DFT results

* SrRh3O6 [Pnma]: r²SCAN V/N 11.7 Å3/atom
* Ba2LaYSnOS2 [P4/nmm]: r2SCAN+rVV10 V/N 28.3 Å3/atom
* Mg₂ZnTe₃ [Imm2, no. 44]: r2SCAN+rVV10 V/N 31.6 Å3/atom
* Ni₁₆AlSi₇O₃₂ [Cm, no. 8]: r2SCAN+U V/N 10.1 Å3/atom
* Hf₂Mo₃N₆ [P6₃/mcm, no. 193]: r²SCAN V/N 11.1 Å3/atom
* Pb5V3O12F [P-1], no spin: r2SCAN+U V/N 15.9 Å3/atom
* Nb4SiS4 [I4/mcm]: r²SCAN V/N 28.0 Å3/atom
* ZnGa₂SnN₄ [I-42m, no. 121]: r²SCAN V/N 12.4 Å3/atom